Task: estimate the r²SCAN result for SiC (F-43m, no. 216) (in compression along [110], other stresses relaxed) (remark: past the first instability in r2SCAN).
Answer: transverse strain perpendicular to the loading direction and to [001] at 14% compressive strain -0.9 %, transverse strain perpendicular to the loading direction and to [001] at 16% compressive strain -1.0 %, transverse strain perpendicular to the loading direction and to [001] at 18% compressive strain -0.6 %, transverse strain perpendicular to the loading direction and to [001] at 20% compressive strain 0.4 %, transverse strain perpendicular to the loading direction and to [001] at 20.8% compressive strain 1.1 % and transverse strain perpendicular to the loading direction and to [001] at 22% compressive strain 2.2 %